r²SCAN+rVV10 predicts that SiH3(NMe2) adsorbed on bare amorphous HfO2 (coverage 0.84 per nm², intact) (remark: one small patch, and a learned potential made the glass) has a net Bader charge on the adsorbate of 0.26 e and a vacuum level shift on adsorption of -0.39 eV.

HSE06-D3(BJ) on r²SCAN+rVV10 geometries gives a bilayer of GaSe-type Ga2SeTe (Se-Ga-Ga-Te from the bottom) in AbbA CbbC stacking (sites lettered from the bottom, anions in capitals) (remark: not checked against measurements) an electrostatic potential step (vacuum above minus below) of 652.6 mV.

DD-PBE0 on HSE06 geometries gives Hf substituting for Si next to C substituting for Si in beta-Si$_{3}$N$_{4}$ (charge +1, spin 1/2, about C1 symmetry, nucleus: Si with 4 N at 1.73 Å, 1.73 Å from the atom with the most spin) (remark: the isotropic part lacks core polarization) an isotropic ²⁹Si hyperfine coupling a of 30.9 MHz and an axial ²⁹Si hyperfine coupling b (A∥ = a + 2b) of 0.57 MHz.

DFT (r2SCAN) gives GB diffusion of Mg in the Σ5 (210)[001] symmetric tilt GB of fcc Rh (remark: this method missed its lab check) a migration barrier of the pair of substitutional Mg and a vacancy on Rh sites (along [001]) of 1.70 eV, a migration barrier of the pair of substitutional Mg and a vacancy on Rh sites (along [1-20]) of 1.98 eV, a migration barrier of the Mg interstitial or interstitialcy (along [001]) of 1.18 eV and a migration barrier of the Mg interstitial or interstitialcy (along [1-20]) of 1.56 eV.